Calculated properties

1. Cl3InRbTl (C2/m): r2SCAN+rVV10 me* 1.40 mₑ
2. CaCr2O4 (Pnma): r2SCAN+U me* 9.70 mₑ
3. 2H-I2Pb (P-3m1): r2SCAN+rVV10 me* 0.37 mₑ
4. C11H9ClN2O4 (P-1): r2SCAN+rVV10 me* 18.00 mₑ
5. Br8Ge2PuRb (P-1): r2SCAN+rVV10 me* 23.00 mₑ
6. NiAlCrO4 (P41): r2SCAN+U me* 10.00 mₑ
7. Ba5Si2N6 (C2/m): r2SCAN meta-GGA me* 0.78 mₑ
8. Bi2BrO4Tb (P4/mmm): r2SCAN meta-GGA me* 0.27 mₑ
9. AgBr5K2Zn (Cmc21): r2SCAN+rVV10 me* 0.39 mₑ
10. C3Mg2 (C2/m): r2SCAN meta-GGA me* 0.36 mₑ
11. Rb3KMn2Cl8 (P-3m1): r2SCAN+U+rVV10 me* 0.53 mₑ
12. Ag(O2)F (C2221): r2SCAN meta-GGA me* 7.30 mₑ